Computed values

## orthorhombic Be4S3O in Amm2
r2SCAN+rVV10 results
V/N: 12.8 Å3/atom

## rhombohedral MgCdZn3Te5 in R3m
r2SCAN results
remark: without LO-TO splitting
highest phonon wavenumber at q = 0 (without LO–TO splitting): 282 cm-1

## monoclinic Cd4SnGeO8 in C2/m, +1.5% biaxial strain in the (010) plane
HSE06 results
V/N: 13.5 Å3/atom

## Cs2AuAs in Cmcm, +0.75% biaxial strain in the (001) plane
r2SCAN results
frequency of the lowest Γ-point optical mode (negative values denote imaginary frequencies): 31.92 cm-1

## rhombohedral SrNiCl6 in R-3m
HSE06 results
remark: doubtful: it relaxed to a cell whose proportions differ from the given one's by over 8%
V/N: 29.1 Å3/atom

## tetragonal Ga2MoWO8F2 in P-4m2
HSE06+BSE results
binding energy of the first direct exciton: 1.701 eV
index of refraction at 589 nm (excitons included): 1.900

## triclinic PtSe2I6 in P-1
PET-OMat-S+D3(BJ) (machine-learned potential) results
modulus of rigidity (Hill average): 9.83 GPa
VRH-averaged elastic modulus E: 24.57 GPa
polycrystalline Poisson's ratio ν (Hill average): 0.250

## orthorhombic InAl4P3As2 in Imm2, -3.6% biaxial strain in the (001) plane, other dimensions held
GFN1-xTB (tight binding) results
frequency of the lowest Γ-point optical mode (negative values denote imaginary frequencies): 33.61 cm-1

## cubic Mg6SnO8 in Fm-3m
r2SCAN results
ρ: 4.191 g/cm^3
avg. NN distance r_NN: 2.091 Å
unit-cell edge length a: 8.537 Å
mean distance between the magnesium site and the 6 closest atoms: 2.136 Å

## trigonal Sc3Zn2Ga in P-3m1, +0.8% biaxial strain in the (0001) plane
r2SCAN results
calculated VBM–CBM gap: 0.00 eV

## monoclinic FrBr2 in C2/m
TASK results
remark: doubtful
CBM effective mass: 1.66 m₀

## trigonal YCuSe2 in P3m1
r2SCAN results
remark: without LO-TO splitting
highest phonon wavenumber at q = 0 (without LO–TO splitting): 221 cm-1

## Sr2RuN2 in I4/mmm
PBEsol results
bulk modulus K: 73 GPa

## rhombohedral Al4C3 in R-3m
optB88-vdW results
calculated smallest valence-to-conduction band gap at the same k-point: 2.123 eV

## rhombohedral CuSiBiS in R3m
PET-OMAD-S (machine-learned potential) results
V/N: 22.5 Å3/atom

## tetragonal AuAg4 in I4/m, at 2.5 GPa
EAM (force field) results
V/N: 16.5 Å3/atom